compound & system & functional & remark & Zn 1s binding energy shift in the initial-state approximation, relative to the Zn mean in the pristine film [eV] & Zn 1s binding energy shift in the initial-state approximation, relative to the same atom without the defect [eV] \\
\hline
a-In–Ga–Zn–O with cation ratio In:Ga:Zn = 2:1:2 & Zn atom (bonded to 4 O; 3.75 Å from the defect) at an O vacancy (charge 0; the missing O was bonded to 1 In, 1 Ga and 1 Zn; nearest metals Zn at 1.7 Å, In at 1.8 Å, Ga at 2.4 Å, Zn at 2.9 Å and In at 3.2 Å) & r2SCAN & not checked against measurements; a learned potential made the glass; with the core hole its sign may differ & 0.36 & 0.24 \\
amorphous InGaZnO4 of low density (5.24 g/cm³) & Zn atom (bonded to 3 O; to 4 O without the defect; 2.70 Å from the defect) at an O vacancy holding one H (charge +1; as H on metal; the missing O was bonded to 2 Ga and 1 Zn; nearest metals Ga at 1.8 Å, Ga at 2.1 Å, Zn at 2.7 Å, In at 3.6 Å and In at 3.9 Å) & r2SCAN & not checked against measurements; a learned potential made the glass; without the cell's charged background, about 0.2 eV higher per unit of positive charge; with the core hole its sign may differ & 0.65 & 0.83 \\
a-In–Ga–Zn–O with cation ratio In:Ga:Zn = 1:3:2 & Zn atom (bonded to 5 O; to 4 O without the defect; 3.58 Å from the defect) at an O vacancy holding two H (charge +2; as one H on metal and a hydroxyl; the missing O was bonded to 1 Ga and 3 Zn; nearest metals Ga at 1.7 Å, Zn at 2.1 Å, Zn at 2.2 Å, Zn at 2.7 Å and Ga at 3.0 Å) & r2SCAN & not checked against measurements; a learned potential made the glass; includes a lasting rearrangement of the glass; without the cell's charged background, about 0.2 eV higher per unit of positive charge; with the core hole its sign may differ & 0.47 & -0.07 \\
a-In–Ga–Zn–O with cation ratio In:Ga:Zn = 4:1:1 & Zn atom (with a share of the trapped electrons; neighbours O at 1.97, 1.98 and 2.47 Å; nearest metal In at 2.53 Å; 2.32 Å from the defect) at interstitial H (charge -1; as a hydroxyl; nearest metals Zn at 2.3 Å, In at 2.5 Å, In at 2.6 Å, In at 2.6 Å and In at 2.8 Å) & r2SCAN & not checked against measurements; a learned potential made the glass; it may ionize in a larger cell; metals trap two of the electrons, and in HSE06 such forms are almost never as stable as charge +1; without the cell's charged background, about 0.2 eV higher per unit of positive charge; with the core hole its sign may differ & 0.88 & 0.37 \\
amorphous In-Zn oxide (In:Zn = 1:5) & Zn atom (bonded to 4 O; 3.19 Å from the defect) at interstitial H (charge -1; as H on metal; nearest metals Zn at 1.6 Å, Zn at 1.7 Å, Zn at 2.7 Å, Zn at 2.7 Å and Zn at 2.8 Å) & r2SCAN & not checked against measurements; a learned potential made the glass; usually not the lowest form at this charge; without the cell's charged background, about 0.2 eV higher per unit of positive charge; with the core hole its sign may differ & 0.27 & -0.15 \\
amorphous Ga-Zn mixed oxide with a molar Ga-to-Zn ratio of 1:2 & Zn atom (bonded to 4 O; 2.87 Å from the defect) at an O vacancy holding one H (charge +1; as H on metal; the missing O was bonded to 2 Ga and 1 Zn; nearest metals Ga at 1.7 Å, Zn at 2.9 Å, Ga at 3.0 Å, Zn at 3.4 Å and Zn at 3.4 Å) & r2SCAN & not checked against measurements; a learned potential made the glass; without the cell's charged background, about 0.2 eV higher per unit of positive charge; with the core hole its sign may differ & -0.16 & -0.26 \\
a-In–Ga–Zn–O with cation ratio In:Ga:Zn = 1:1:2 & Zn atom (bonded to 3 O; to 4 O without the defect; 1.82 Å from the defect) at an O vacancy (charge 0; the missing O was bonded to 3 In and 1 Zn; nearest metals In at 1.8 Å, Zn at 1.8 Å, In at 2.2 Å, In at 2.9 Å and Zn at 3.7 Å) & r2SCAN & not checked against measurements; a learned potential made the glass; with the core hole its sign may differ & 0.70 & 0.62 \\
amorphous In-Zn mixed oxide with a molar In-to-Zn ratio of 1:3 & Zn atom (bonded to 4 O; 2.92 Å from the defect) at interstitial H (charge +1; as a hydroxyl; nearest metals Zn at 2.5 Å, In at 2.6 Å, Zn at 2.6 Å, Zn at 2.6 Å and Zn at 2.6 Å) & r2SCAN & not checked against measurements; a learned potential made the glass; without the cell's charged background, about 0.2 eV higher per unit of positive charge; with the core hole its sign may differ & 0.05 & -0.03 \\
a-In–Ga–Zn–O with cation ratio In:Ga:Zn = 3:1:2 & Zn atom (bonded to 4 O; 3.65 Å from the defect) at an O vacancy (charge +2; the missing O was bonded to 3 In and 1 Ga; nearest metals Ga at 2.2 Å, In at 2.3 Å, In at 2.4 Å, In at 2.5 Å and Zn at 3.2 Å) & r2SCAN & not checked against measurements; a learned potential made the glass; without the cell's charged background, about 0.2 eV higher per unit of positive charge; with the core hole its sign may differ & 0.53 & 0.18 \\
a-In–Ga–Zn–O with cation ratio In:Ga:Zn = 5:1:6 & Zn atom (bonded to 4 O; 3.19 Å from the defect) (the higher in shift of 2 such) at an O vacancy holding two H (charge 0; as two H on metals; the missing O was bonded to 2 In and 1 Ga; nearest metals Ga at 1.8 Å, In at 2.1 Å, Zn at 3.0 Å, In at 3.2 Å and Zn at 3.4 Å) & r2SCAN & not checked against measurements; a learned potential made the glass; includes a lasting rearrangement of the glass; with the core hole its sign may differ & 0.15 & -0.04 \\
a-In–Ga–Zn–O with cation ratio In:Ga:Zn = 1:3:6 & Zn atom (bonded to 4 O; 2.59 Å from the defect) at interstitial H (charge -1; as a hydroxyl; nearest metals Ga at 2.3 Å, Zn at 2.4 Å, Zn at 2.5 Å, Zn at 2.6 Å and Zn at 2.6 Å) & r2SCAN & not checked against measurements; a learned potential made the glass; metals trap two of the electrons, and in HSE06 such forms are almost never as stable as charge +1; includes a lasting rearrangement of the glass; without the cell's charged background, about 0.2 eV higher per unit of positive charge; with the core hole its sign may differ & -0.07 & -0.05 \\
a-In–Ga–Zn–O with cation ratio In:Ga:Zn = 2:3:1 & Zn atom (bonded to 5 O; 3.86 Å from the defect) at an O vacancy holding one H (charge -1; as H on metal; the missing O was bonded to 1 In, 2 Ga and 1 Zn; nearest metals Zn at 1.5 Å, Ga at 1.8 Å, Ga at 2.1 Å, Zn at 2.6 Å and In at 3.6 Å) & r2SCAN & not checked against measurements; a learned potential made the glass; metals trap two of the electrons, and in HSE06 such forms are almost never as stable as charge +1; without the cell's charged background, about 0.2 eV higher per unit of positive charge; with the core hole its sign may differ & 0.02 & 0.10 \\